Computed values

parallel bilayer of H-WTe2 on HfS2 in AbC CaC stacking, sites labeled bottom to top, uppercase for anions and lowercase for cations, strained to the same lattice parameter | r2SCAN+rVV10 (remark: not checked against measurements; rough, as the gap is nearly or fully closed) | energy relative to AbC AbA stacking: 74.31 meV per unit cell | vertical separation between the closest atomic planes of neighboring layers: 3.888 Å | potential step (top vacuum minus bottom vacuum): 274.8 mV
AlN, osmium atom occupying an aluminum lattice site, +2 charge state, S = 1/2, symmetry close to Cs | hybrid DFT (HSE06) | total net spin on aluminum atoms: 0.06 electrons | total net spin on nitrogen atoms: 0.28 electrons | total net spin on osmium atoms: 0.66 electrons